low-cristobalite SiO₂ (101) facet terminated by single silanols at 4.9/nm², N atom (in C12H29HfN3; bonded to 2 C and Hf; N-C 1.46 Å, N-Hf 2.02 Å; one of 2 alike) of the adsorbed product of the step O-Hf(NEt2)3* + H → O-Hf(NEt2)2(NEtCHMe)* + H2 (earlier: Hf(NEt2)4 binds at O-H and loses NEt2 as HNEt2), θ = 0.61 nm⁻²; HSE06 ΔSCF on r²SCAN+rVV10 geometries (remark: its lab check passed, but had no case like this; the product may have lower forms); core-level N 1s binding energy (from the vacuum level of the adsorbate-free surface, calibrated to one measured line): 402.70 eV